At the DFT-r2SCAN level, Te substituting for As (5-fold site) in WMoP2As2 (Cm) (8.33% Te) shows a cell parameter a of 11.52 Å, a b of 3.234 Å, a c-axis length of 5.202 Å, an average distance from the dopant site to its 5 nearest neighbors of 2.636 Å and a volume change per atom of 1.331 %.
According to DFT (LDA), Cs2In2Br3F3 (R3m) has a cell parameter a of 7.218 Å, a c-axis length of 17.31 Å, a calculated density of 5.053 g/cc, an average nearest-neighbor distance ⟨d_NN⟩ of 2.531 Å and a mean interatomic distance between cesium and its 3 nearest neighbouring atoms of 3.246 Å.
At the DFT-r2SCAN level, Ag1 Cu2 Pt1 (Pmm2, orthorhombic) shows a cell parameter a of 2.766 Å, a b of 3.719 Å and a c-axis length of 5.449 Å.
At the DFT-PBE level, P at the S position (site 2 of 3) in Pb3 S5 Sn2 (C2/m, monoclinic) (1 of 15 replaced) shows a cell parameter a of 13.90 Å, a b of 4.189 Å, a c-axis length of 10.27 Å, an average distance from the dopant site to its 6 nearest neighbors of 2.885 Å and a volume change per atom of -1.291 %.
According to DFT-PBE, Mg at the Ga position in Cu2 Ga1 In1 O4 (P-3m1, trigonal) (1 of 4 replaced) has a cell parameter a of 3.206 Å, a c-axis length of 11.63 Å, an average distance from the dopant site to its 6 nearest neighbors of 2.153 Å and a volume change per atom of 0.636 %.
At the DFT-PBE level, Cu2 Mg1 O4 Ti1 (C2/m, monoclinic) shows a cell parameter a of 11.61 Å, a b of 3.059 Å, a c-axis length of 5.329 Å, a calculated density of 4.682 g/cc, an average nearest-neighbor distance ⟨d_NN⟩ of 1.887 Å and a β (conventional cell) of 99.22 degrees.
According to DFT-PBEsol, Bi at the Si position (next to 4 Hf and 4 Si) in HfSi₂ (hafnium disilicide) (C2/c, monoclinic) (1 of 20 replaced) has a cell parameter a of 3.696 Å, a b of 14.48 Å, a c-axis length of 3.667 Å, an average distance from the dopant site to its 8 nearest neighbors of 2.827 Å and a volume change per atom of 2.908 %.
According to PBE+D3(BJ), Al2SeS (P63mc) has a cell parameter a of 3.636 Å, a c-axis length of 16.02 Å, a calculated density of 2.987 g/cc, an average nearest-neighbor distance ⟨d_NN⟩ of 2.382 Å and an average interlayer distance d of 8.011 Å.
According to PBE+D3(BJ), Mo1 S2 Te2 W1 (P3m1, trigonal) has a cell parameter a of 3.317 Å and a c-axis length of 25.87 Å.
At the DFT-r2SCAN level, O8 Sc1 Ta2 Y1 (P2, monoclinic) shows a cell parameter a of 4.973 Å, a b of 5.685 Å, a c-axis length of 5.201 Å, a calculated density of 7.054 g/cc, an average nearest-neighbor distance ⟨d_NN⟩ of 1.968 Å and a β (conventional cell) of 93.25 degrees.
Measurements on Ge2 Th3 (P4/mbm) find a = 7.97, c = 4.17 Å (tetragonal) and a density of 10.54 g/cm³ (Th3Si2 type, X-ray). At the DFT-r2SCAN level, Ge2 Th3 (P4/mbm, tetragonal) shows a cell parameter a of 7.997 Å, a c-axis length of 4.165 Å, a calculated density of 10.49 g/cc, an average nearest-neighbor distance ⟨d_NN⟩ of 2.969 Å and a min. internuclear distance of 2.742 Å.
At the PBE+D3(BJ) level, Pt5S2Se8 (P-3m1) shows a cell parameter a of 3.735 Å and a c-axis length of 23.84 Å.